## SnBi2S6 (R3), biaxially strained by +1% in the (0001) plane
DFT (LDA) results
density of states N(E) averaged over approximately EF ± 0.2 eV: 0.467 states/eV per atom

## Ga3Al3AsP5 (P1)
PET-OMat-S (machine-learned potential) results
Debye temperature derived from elastic moduli: 443.9 K

## MnPd (R-3m)
DFT-PBEsol results
remark: not the ground state
density of states N(E) averaged over approximately EF ± 0.2 eV: 0.727 states/eV per atom
Fermi velocity averaged over the Fermi surface: 4.855 10⁵ m/s
degree of spin polarisation around EF: -53.68 %
maximum local spin moment: 3.832 μ_B
experiment: MnPd (P4/mmm): ordered moment 4.4 μB (for Mn, neutron diffraction)

## mercury oxide (HgO) (P3_221), under uniaxial strain of +1.5% in the [1-100] direction
r2SCAN+D3(BJ)-ATM results
static dielectric constant κ: 10.1
experiment: unstrained HgO (Pnma): static permittivity 12.6 (298 K, red form, at 100 kHz)

## Cd2HgF6 (P-3m1), biaxially strained by +1.5% in the (0001) plane
DFT (r2SCAN) results
conduction-band effective mass: 0.42 m_e

## HfGeO4 (C2/m), on the lattice of HfTiO4
DFT-PBEsol results
static dielectric constant κ: 16.2

## Al5Sb4Bi (R3m)
DFT (LDA) results
mean atomic volume: 28.8 Å³ per atom

## ordered Zr0.5Ti0.5O2 (Cmmm), biaxially strained by -0.8% in the (100) plane
SevenNet-0+D3(BJ) (machine-learned potential) results
mean atomic volume: 11.7 Å³ per atom

## Cs2O (R-3m)
DFT-PBE results
remark: doubtful
static dielectric constant κ: 12.1

## lanthanum yttriate (LaYO3) (P3m1)
PBEsol0 results
theoretical electronic band gap: 6.29 eV

## TiGeSi2O8 (P3m1)
PBEsol+U results
remark: doubtful
hole effective mass mh* harmonically averaged over directions: 1.905 m_e

## aluminium oxide (Al2O3) (R3m), biaxially strained by +1.5% in the (0001) plane
HSE06@PBE results
theoretical min. direct gap: 5.758 eV
experiment: unstrained Al2O3 (α (corundum), R-3c): band gap 9.0 eV (approximate value)